First-principles data

Calculations on MnMgP₄O₁₂ (No. 15) with r²SCAN+U yield an E_f of -2.56 eV/atom.

Calculations on CsCl-type AlRh with HSE06+SOC yield a 300 K intrinsic carrier concentration of 3.8e+21 per cm³, a 600 K intrinsic carrier concentration of 3.8e+21 per cm³ and a 900 K intrinsic carrier concentration of 3.8e+21 per cm³.

With r²SCAN+rVV10, we obtain for AlSr₃As₃ (No. 64) a formation energy relative to the convex hull of 0.0 meV atom⁻¹, a cohesive energy per atom of 3.96 eV/atom and a D_calc of 4.29 g cm⁻³. In experiments on AlSr3As3 (orthorhombic), the density is 4.29 g/cm³ (200 K, from X-ray cell).

Calculations on mobile electrons in β-HgS with HSE06+SOC yield a peak τ-scaled power factor σS²/τ at 900 K under the constraint abs(S) ≥ 100 μV K⁻¹ of 4.3 ×10¹⁰ W/(m K² s).

Calculations on ZnAs₂ (No. 14) with r2SCAN yield a temperature coefficient of the conduction band edge at room temperature (fixed lattice) of -0.10 meV/K, a zero-point renormalization of the conduction band minimum at fixed lattice parameters of -15 meV and an electron–phonon renormalisation of the conduction band minimum at room temperature with fixed lattice parameters of -37 meV.

With r2SCAN, we obtain for Ti₅PtBa₆O₁₈ (No. 156) an average on-site force constant of Ba of 109 N/m, an average on-site force constant of Pt of 657 N/m, an average on-site force constant of Ti of 331 N/m and an average on-site force constant of O of 176 N/m.

Calculations on Fe₂O₃ (No. 206) (absolute temperature 300 K) with r²SCAN+U yield an ω at 50% κph accumulation (100 nm grains) of 88 cm-1 and an ω at 90% κph accumulation (100 nm grains) of 221 cm-1.

Calculations on AuAsO₂ (No. 5) (absolute temperature 600 K) with r²SCAN+rVV10 yield a median group speed of heat-carrying modes in the direction of best heat conduction of 1.5 km s⁻¹ and a median relaxation time of heat-carrying phonons along the highest-κ direction of 3.5 ps.

With PBEsol+SOC, we obtain for Bi₂SbTe (No. 166) a median phonon energy weighted by contribution to the resistivity at 77 K of 8.6 meV.

With r2SCAN, we obtain for AlCu₇ (No. 225) a phonon cutoff frequency of 319 cm-1, a phonon band centre of 179 cm-1, an equivalent Debye temperature for the first phonon frequency moment of 342 K, a largest phonon band gap of 51 cm-1, an E_ZPE of 33.2 meV atom⁻¹ and a specific heat cv at 298 K of 0.395 J/(g K).

Calculations on TaZnO₃F (No. 2) with r2SCAN (remark: without LO-TO splitting) yield a top zone-centre optical mode of 949 cm-1.

With r²SCAN+U, we obtain for NiMnSc2O6 (P21/c) an rms vibrational amplitude of Ni in the a direction at 298 K of 0.061 Å, a √⟨u_b²⟩ of Ni at 298 K of 0.057 Å, a r.m.s. amplitude of thermal vibration of Ni along the c-axis at T = 298 K of 0.061 Å, an rms vibrational amplitude of Mn in the a direction at 298 K of 0.054 Å, a √⟨u_b²⟩ of Mn at 298 K of 0.052 Å and a r.m.s. amplitude of thermal vibration of Mn along the c-axis at T = 298 K of 0.055 Å.

With r²SCAN+SOC, we obtain for holes in the valence band of AuYbSb (No. 186) (remark: The undoped crystal's own electrons and holes change the coefficient by 10 μV/K or more up to 10²¹ per cm³ at 300 K, up to 10²¹ at 600 K and up to 10²¹ at 900 K, and the second set's often at heavier doping and lower temperature too. Those values, of which some even have their sign reversed, hang on the overlap, and on giving electrons and holes the same relaxation time. r2SCAN can close a real gap) a thermoelectric power at 900 K and a carrier density of 1e+18 cm⁻³ of -107 μV K⁻¹, a thermoelectric power at 900 K and a carrier density of 1e+19 cm⁻³ of -107 μV K⁻¹, a thermoelectric power at 900 K and a carrier density of 1e+20 cm⁻³ of -108 μV K⁻¹ and a thermoelectric power at 900 K and a carrier density of 1e+21 cm⁻³ of -115 μV K⁻¹.

Calculations on Sn₂S₃ (No. 11) (absolute temperature 600 K) with r²SCAN+rVV10 yield a LTC along the b-axis of 2.0 W m⁻¹ K⁻¹.

Calculations on MnGa2MoO6 (C2/c) (at 600 K) with r²SCAN+U yield an upper cut-off frequency enclosing 50% of the integrated spectral thermal conductivity κ(ω) of 64 cm-1 and an upper cut-off frequency enclosing 90% of the integrated spectral thermal conductivity κ(ω) of 171 cm-1.

With r2SCAN, we obtain for CuNd₃SiS₇ (No. 173) an average on-site force constant of Nd of 121 N/m, an average on-site force constant of Cu of 101 N/m, an average on-site force constant of Si of 308 N/m and an average on-site force constant of S of 136 N/m.

Calculations on UNiBa₂O₆ (No. 225) with r²SCAN+U yield an E_f of -2.94 eV/atom.

Calculations on Nb₂CaO₄ (No. 57) (absolute temperature 300 K) with r2SCAN yield an upper cut-off frequency enclosing 50% of the integrated spectral thermal conductivity κ(ω) of 102 cm-1 and an upper cut-off frequency enclosing 90% of the integrated spectral thermal conductivity κ(ω) of 260 cm-1.

Calculations on orthorhombic Cu₈GeS₆ with r2SCAN yield a maximum longitudinal piezoelectric coefficient e33* of 1.42 C m⁻², a largest longitudinal piezoelectric modulus d of 33.9 pC/N, a largest shear component of the piezoelectric strain tensor of 43.2 pC/N, an absolute value of the hydrostatic piezoelectric charge coefficient of 12.8 pC/N, a highest longitudinal piezoelectric coefficient g of 149 mV m/N and a maximum thickness-mode electromechanical coupling coefficient k_t² of 12.0 %.

Calculations on mobile electrons in SmRbS₂ (No. 166) with HSE06 yield a thermoelectric power at room temperature and a carrier density of 1e+18 cm⁻³ of -530 μV K⁻¹, a thermoelectric power at room temperature and a carrier density of 1e+19 cm⁻³ of -333 μV K⁻¹, a thermoelectric power at room temperature and a carrier density of 1e+20 cm⁻³ of -151 μV K⁻¹ and a thermoelectric power at room temperature and a carrier density of 1e+21 cm⁻³ of -41 μV K⁻¹.

Calculations on TaGaSr₂O₆ (No. 12) (absolute temperature 600 K) with r2SCAN yield a percentage ratio of third-order to harmonic forces under classical thermal sampling of 20, a % of heat-carrying phonon scattering from 4ph processes of 24 and an off-diagonal contribution to lattice thermal conductivity in percent of 30.

Calculations on mobile electrons in ordered Ba₀.₂₅Sr₀.₇₅BiO₃ (No. 1) with r²SCAN+SOC (remark: The undoped crystal's own electrons and holes change the coefficient by 10 μV/K or more up to 10¹⁸ per cm³ at 600 K and up to 10¹⁹ at 900 K, and the second set's often at heavier doping and lower temperature too. Those values hang on the gap, and on giving electrons and holes the same relaxation time. r2SCAN usually makes a gap too narrow. HSE06 gives these bands a gap of 0.96 eV) yield a thermoelectric power at room temperature and a carrier density of 1e+18 cm⁻³ of -374 μV K⁻¹, a thermoelectric power at room temperature and a carrier density of 1e+19 cm⁻³ of -187 μV K⁻¹, a thermoelectric power at room temperature and a carrier density of 1e+20 cm⁻³ of -77 μV K⁻¹ and a thermoelectric power at room temperature and a carrier density of 1e+21 cm⁻³ of -34 μV K⁻¹.

Calculations on CrCuKF₆ (No. 14) with r²SCAN+U (remark: without LO-TO splitting) yield a top zone-centre optical mode of 611 cm-1.

With r²SCAN+U, we obtain for suzukiite (VBaSi₂O₇) an rms vibrational amplitude of Si in the a direction at 298 K of 0.063 Å, a √⟨u_b²⟩ of Si at 298 K of 0.073 Å, a r.m.s. amplitude of thermal vibration of Si along the c-axis at T = 298 K of 0.060 Å, an rms vibrational amplitude of O in the a direction at 298 K of 0.092 Å, a √⟨u_b²⟩ of O at 298 K of 0.095 Å and a r.m.s. amplitude of thermal vibration of O along the c-axis at T = 298 K of 0.094 Å.